First-principles data

r²SCAN+rVV10 predicts that a nanosheet of rhombohedral MoS₂ (2L) has a calculated lowest direct bandgap of 1.817 eV.